crystal; symmetry; case; functional; remark; result
ZrS2(001) surface; Fd-3m; 10.3 Å film; DFT (LDA); -; electron affinity 5.52 eV
GaZn8Ag2(100) surface; C2/m; 13.4 Å film; hybrid DFT (HSE06); -; density of states within about 0.2 eV of the Fermi level 0.255 states/eV per atom
ZnCoBa2N; P4/mmm; Mg substitutional on Co (Mg_Co), 1 in 6; optB88-vdW; doubtful: it includes the strain energy of another functional's geometry; substitution energy 0.43 eV
In5AlP3As3; P1; neutral P interstitial, 24-atom cell; DFT (r2SCAN); doubtful; "net spin moment of the cell 0.332 μB; largest spin moment on one atom 0.063 μB"
ScSbS3; P21/m; -; DFT (LDA); doubtful: it includes the strain energy of another functional's geometry; energy of formation -1.18 eV/atom
NiBa3O4; R-3c; Re substitutional on Ni (Re_Ni), 1 in 4; DFT (r2SCAN); -; "net spin moment of the cell 7 μB; largest spin moment on one atom 1.305 μB"
CuAlSe2; P42/m; (101) surface, 8.3 Å film; r2SCAN+D3(BJ); -; ionization energy 5.89 eV
ordered PtS0.5Se1.5; Pm; isolated sheet, 1 layer; DFT (LDA); -; computed smallest direct gap 1.485 eV